{"compound": "TaHf3O", "space_group": "Pm-3m", "system": "+1.5% uniaxial strain parallel to [110]", "method": "DFT (PBEsol)", "remark": "without LO-TO splitting", "ω_max(Γ) [cm-1]": 516}
{"compound": "AlLaO3", "space_group": "R-3", "method": "DFT (PBEsol)", "remark": "without LO-TO splitting", "ω_max(Γ) [cm-1]": 654}
{"compound": "GaNiSc2", "space_group": "P4/mmm", "method": "HSE06 hybrid DFT", "remark": "without LO-TO splitting", "ω_max(Γ) [cm-1]": 258}
{"compound": "InZnSrSi2", "space_group": "Imm2", "method": "HSE06 hybrid DFT", "remark": "without LO-TO splitting", "ω_max(Γ) [cm-1]": 331}
{"compound": "ZnW2O4", "space_group": "Fd-3m", "system": "-2.25% biaxial (111) strain at constant perpendicular cell length", "method": "DFT (PBEsol)", "remark": "without LO-TO splitting", "ω_max(Γ) [cm-1]": 816}
{"compound": "Zn3MgS2Se2", "space_group": "Amm2", "method": "r2SCAN meta-GGA", "remark": "without LO-TO splitting", "ω_max(Γ) [cm-1]": 354}
{"compound": "Ga2In2AsSb3", "space_group": "Pmm2", "system": "(100) plane strained biaxially by -1%", "method": "SevenNet-0 (machine-learned potential)", "remark": "without LO-TO splitting", "ω_max(Γ) [cm-1]": 198}
{"compound": "ScCdAsSe", "space_group": "R3m", "method": "DFT-LDA", "remark": "without LO-TO splitting", "ω_max(Γ) [cm-1]": 280}
{"compound": "AlZr2C", "space_group": "R3m", "method": "DFT (PBEsol)", "remark": "without LO-TO splitting", "ω_max(Γ) [cm-1]": 587}
{"compound": "ZnMg6O7", "space_group": "R-3m", "method": "DFT (PBEsol)", "remark": "without LO-TO splitting", "ω_max(Γ) [cm-1]": 682}
{"compound": "SrMn2P2", "space_group": "P-3m1", "system": "on the lattice of CaMn2P2", "method": "HSE06 hybrid DFT", "remark": "doubtful: it relaxed to a cell whose proportions differ from the given one's by over 8%; without LO-TO splitting", "ω_max(Γ) [cm-1]": 300}
{"compound": "Pt2TiSe6", "space_group": "P-3m1", "method": "r2SCAN+D3(BJ)", "remark": "without LO-TO splitting", "ω_max(Γ) [cm-1]": 293}
{"compound": "theta-CuAl2", "space_group": "I4/mcm", "method": "vdW-DF-C09", "remark": "without LO-TO splitting", "ω_max(Γ) [cm-1]": 326}
{"compound": "Cs2SiGeH6", "space_group": "Pm", "system": "same cell size and shape as Rb2SiGeH6", "method": "DFT (PBEsol)", "remark": "without LO-TO splitting", "ω_max(Γ) [cm-1]": 1889}
{"compound": "SnHf2SSe5", "space_group": "P3m1", "method": "r2SCAN+D3(BJ)", "remark": "without LO-TO splitting", "ω_max(Γ) [cm-1]": 301}
{"compound": "MnNiRhTa", "space_group": "I-4m2", "method": "r2SCAN meta-GGA", "remark": "not the ground state; without LO-TO splitting", "ω_max(Γ) [cm-1]": 240}